fluorinated monoclinic HfO2(001), with 7.6 bridging F per nm², after adsorbing 5.7 HF per nm², removal of one surface atom as HfF4(g), 1.05 nm² cell | rev-vdW-DF2//r²SCAN+rVV10 (remark: not checked against measurements; a rebuilt layer, which a real surface needn't reach; an upper bound; the starting surface has a lower form) | removal energy (at the easiest site found, with any ligands taken from the surface): 3.82 eV
HfZrO4 (HZO) (Pc, No. 7), aluminum–lanthanum complex (Al_Zr–La_Zr), polar orthorhombic phase, Hf and Zr in alternate (001) planes, charge -1, spin 1/2, about C1 symmetry, nucleus: Hf with 7 O at 2.05 to 2.21 Å, 2.21 Å from the atom with the most spin | r²SCAN on HSE06 geometries (remark: this charge is never the stable one) | net spin on the atom (in its Voronoi cell): -0.012 electrons